Computed values

Compound & Symmetry & System & Theory & Remark & Result \\
\hline
ThCr2Si2-type SrPd2Sb2 & - & DFT-r2SCAN optimised crystal structure & LAK & - & average carrier speed at the Fermi level 8.41 ×10⁵ m/s \\
zircon (ZrSiO4) & - & substitutional In on the Zr site & r²SCAN & - & closest indium–oxygen distance, charge state 0 2.12 angstrom; In off-site displacement, q = 0 0.11 angstrom; closest indium–oxygen distance, charge state -1 2.16 angstrom; In off-site displacement, q = -1 0.00 angstrom \\
Ir_6 on clean α-MoO3(010) & - & minimum-energy configuration found, non-reacted with the surface & rev-vdW-DF2 & the same calculation in r2SCAN+rVV10 missed its lab check & energy gain per atom on clustering of isolated adatoms (positive if clustering is favourable) 0.80 eV; dissociation energy for loss of one atom as an isolated adatom 1.04 eV; ΔE per atom relative to bulk metal 2.36 eV; binding energy per atom relative to free atoms (positive = bound) 5.35 eV; energy to split into supported clusters of 3 and 3 atoms 1.98 eV \\
CCN adsorbed on CoSi(100) exposing both Co and Si atoms & - & - & rev-vdW-DF2 & - & net Bader charge of the adsorbate -1.76 e; adsorbate-induced work function change, one adsorbate per 1.17 nm² 0.33 eV; wavenumber of the stiffest harmonic adsorbate mode 1988 cm⁻¹ \\
reaction [Au(H2O)2]⁺ + NH2OH ⇌ [Au(NH2OH)(H2O)]⁺ + H2O in aqueous solution & - & ligand, in any protonation state: hydroxylamine & ωB97M-V/C-PCM//B3LYP-D4 with no outer waters & the same calculation in ωB97M-V/SMD missed its lab check & lg K for complex formation at 25 °C 10.7 \\
gaseous W(OC6H5)Cl4 & - & - & ωB97X-D3(BJ) & - & dipole moment 4.75 D \\
Ni(CH3CH(CH3)NC(CH2)NCH(CH3)CH3)(iPr-amd) adsorbed on Si-terminated NiSi2(111) & - & iPr-amd: N,N'-diisopropylacetamidinate & r²SCAN+rVV10//rev-vdW-DF2 & the same calculation in rev-vdW-DF2 missed its lab check & ΔE_f [Ni(s), CH4(g), NH3(g), H2(g) reference] 13.20 eV \\
AlB2-type vanadium diboride & - & - & PBEsol + Boltzmann transport with electron-phonon scattering & the same calculation in r2SCAN missed its lab check & a-axis phonon-limited resistivity at 295 K 8.00 μΩ cm; electrical resistivity due to phonon scattering at 295 K, current along c 6.01 μΩ cm; phonon-limited electrical resistivity at 295 K from the direction-averaged conductivity 7.20 μΩ cm; λ_mfp at 295 K, from ρλ/ρ_e-ph 9.79 nm \\
the gas-phase protolysis Al(C2H5)3 + HCl → Al(C2H5)2Cl + C2H6 & - & - & CCSD(T)//ωB97X-D3(BJ) & the same calculation in ωB97M-V missed its lab check on activation energies & ΔH‡ (298 K, singlet path, vs. separated reactants) -4.4 kJ/mol \\
amorphous oxide with a metal composition of In:Ga:Zn = 1:3:2 & - & O atom (bonded to 2 Ga and 1 Zn; 2.67 Å from the defect) at an O vacancy holding one H (charge -1; as H on metal; the missing O was bonded to 1 In and 2 Ga; nearest metals Ga at 1.8 Å, Ga at 2.0 Å, Ga at 2.8 Å, In at 3.0 Å and Zn at 3.3 Å) & r²SCAN & not checked against measurements; a learned potential made the glass; metals trap two of the electrons, and in HSE06 such forms are almost never as stable as charge +1; includes a lasting rearrangement of the glass; without the cell's charged background, about 0.2 eV higher per unit of positive charge; with the core hole its sign may differ & initial-state O 1s core-level binding energy shift relative to the O average in the defect-free film -0.36 eV; O 1s binding energy shift in the initial-state approximation, relative to the same atom without the defect -0.08 eV \\
bare RuAl(110) & - & C atom (bonded to 3 H and Zn; one of 2 alike) of intact adsorbed ZnMe2, coverage 1.00 per nm² & RPBE ΔSCF on r²SCAN+rVV10 geometries & its lab check passed, but had no case like this; at best metastable, as a reacted form is lower & binding energy E_b of the carbon 1s level with respect to the Fermi energy after calibration to one experimental line 283.32 eV \\
perovskite CaTiO3 with 2 Ca replaced by La and 2 Ti by Al in a supercell of 8 formula units & - & a single unstressed quasi-random cell & DFT-LDA & not checked against measurements; the perovskite cell's tilts and polarity may come from its cation order & energy measured from the phase-separated perovskites 0.75 CaTiO3 + 0.25 LaAlO3 55.8 meV per formula unit \\
InGaZnO4 & P2/m & interstitial H next to interstitial O, Ga and Zn ordered in rows, charge -1, C1 but nearly Cs symmetry, local vibrational mode: the 2nd highest of 4 found about its light atoms, a bend or wag of H across its bond to O & HSE06 at r²SCAN's lattice & the defect has a further local mode, which wasn't calculated & harmonic vibrational frequency 862 cm⁻¹ \\
rearranged, initially bare monoclinic HfO2(001) surface at an adsorbed HF coverage of 17.1 nm⁻² & - & reaction HF(g) → HF(surface, split or whole), in-plane supercell area: 1.05 nm2 & HSE06//r²SCAN+rVV10 & not checked against measurements; a rebuilt layer, which a real surface needn't reach & coverage-averaged reaction energy, 0 → this coverage -1.29 eV; avg. reaction energy, initial coverage 11.4 nm⁻², final coverage as stated -0.88 eV \\
aqueous Si-N scission with OH⁻ as the etching species (Si(NH2)3-N(CH3)SiH3 cluster for SiCN) & - & 3 extra explicit H2O, [etchant] = 1 M, associative pathway & LC-ωPBE-D3(BJ)/SMD//B3LYP-D4 & this method missed its lab check; ωB97M-V's Si-N barriers are far below those from measured etch rates & effective activation Gibbs energy at 25 °C (maximum rise above the lowest preceding minimum, reactants included) 70.7 kJ/mol; common logarithm of the transition-state theory (TST) rate per bond per second in 1 molar etchant at 25 °C 0.4 \\
a-In-Ga-O (cation ratio In:Ga = 1:2) & - & O atom (bonded to 2 In and 1 Ga; 3.46 Å from the defect) at an O vacancy (charge +2; the missing O was bonded to 4 In; nearest metals In at 2.0 Å, In at 2.2 Å, In at 2.5 Å, Ga at 3.2 Å and In at 3.5 Å) & r²SCAN & such values missed their lab check; a learned potential made the glass; includes a lasting rearrangement of the glass; the sign means little, as η is near 1 & ¹⁷O quadrupole coupling constant (C_Q) 6.20 MHz; η (EFG) 0.92 \\
CH3CH2CH3 adsorbed on Si-terminated TaSi2(10-12) & - & - & rev-vdW-DF2 & - & vibrational zero-point energy change accompanying adsorption 0.01 eV; net Bader charge of the adsorbate -0.04 e; adsorbate-induced work function change, one adsorbate per 1.53 nm² -0.06 eV; wavenumber of the stiffest harmonic adsorbate mode 2997 cm⁻¹ \\
zinc-blende SiGe & - & defect pair of substitutional P on the Si site and interstitial H, an ordered alloy, charge +1, spin 1/2, about C3v symmetry, nucleus: Si with 4 Ge at 2.39 to 2.40 Å, 5.79 Å from the atom with the most spin, mean of 3 alike & HSE & this charge is never the stable one & atomic spin population (Voronoi partitioning) 0.021 electrons; s-projected spin magnetization within the atom's PAW sphere 0.003 electrons; p-projected spin magnetization within the atom's PAW sphere 0.007 electrons \\
the aqueous equilibrium [Ba(H2O)9]²⁺ + H2PO4⁻ ⇌ [Ba(H2PO4)(H2O)8]⁺ + H2O & - & ligand, in any protonation state: phosphate & r²SCAN-D4/SMD//B3LYP-D4 with 12 explicit outer waters & the same calculation in ωB97M-V/SMD missed its lab check; the method's mean absolute error on like measurements is 1.9 log units & lg K for complex formation at 25 °C -1.2 \\
orthorhombic HZO (HfZrO4) & Cmmm & substitutional S on the O site, at the 4j Wyckoff position with 2 Hf and 1 Zr nearest neighbors averaging 2.10 Å, under the most favorable growth conditions for the defect, Δμ_S = -0.11 eV and Δμ_O = -2.95 eV with respect to the pure elements & r²SCAN with HSE06 band edges & the host itself is unstable; the chemical potentials are unsure; an unsure finite-size correction; not checked against measurements & charge-state +5 formation energy (E_F at the VB maximum) -7.01 eV \\
fragmentation of a free MgBr molecule into atomic magnesium and the Br⁻ anion upon electron capture & - & - & ωB97M-V//ωB97X-D3(BJ) & not checked against measurements & thermochemical reaction threshold ΔE(0 K) -0.84 eV \\
silicon–gold neutral-atom pair in isolation & - & state: lowest found, energy reference: free atoms & scalar-relativistic Hartree-Fock & not checked against measurements & interaction energy at a separation of 1.2 Å 50.63 eV; interaction energy at a separation of 1.3 Å 32.08 eV; interaction energy at a separation of 1.4 Å 20.25 eV; interaction energy at a separation of 1.5 Å 12.45 eV; interaction energy at a separation of 1.6 Å 7.363 eV; interaction energy at a separation of 1.8 Å 1.898 eV \\
monolayer BN on a polar monolayer of CuBiP2Se6 & - & √7×√7 on 1×1 cells, rotated by 19°, the polar layer strained to fit, the polar layer's dipole away from BN, which lies on its side without the Cu & HSE06-D3(BJ) on r²SCAN+rVV10 geometries & not checked against measurements & electrostatic potential offset of the upper vacuum from the lower vacuum -0.135 V \\
BSG dielectric containing four boron atoms per 15 silicon atoms (represented by Si30B8O72) & - & reaction B-O + HF → B-F + H-O of one molecule with one B-O bond, at a representative 1.36 Å B–O bond, attacked B coordinated by 3 O, leaving O by 1 B and 1 Si, B–O–Si angle 125° & r²SCAN on r²SCAN+rVV10 geometries & the same calculation in r2SCAN+rVV10 missed its lab check on reaction energies; the glass is a bond-switching model; the attacked bond doesn't fully break & reaction energy relative to the gas-phase molecule and the pristine glass (negative = exothermic) -0.34 eV \\